ordered In0.25Ga0.75Se (Cm) (+0.8% biaxial strain in the (100) plane) was studied in optB88-vdW, where its electron band mass equals 0.09 m_e.